Calculated properties

Within MS2, Sn2Si4GeC in Cmm2 (remark: doubtful: it includes the strain energy of another functional's geometry) is found to have an energy of formation of 0.37 eV per atom.